| Crystal | Symmetry | Method | Volume [Å³/atom] |
|---|---|---|---|
| SnGe2Te3 | Cm, no. 8 | PET-MAD-S 1.6 (machine-learned potential) | 29.9 |
| ordered ZnS0.6Se0.4 | R3m, no. 160 | Stillinger-Weber (force field) | 21.1 |